Within SevenNet-l3i5 (machine-learned potential), Cs2SrZn2S4 (C2/m) is found to have a V/N of 29.4 Å^3/atom.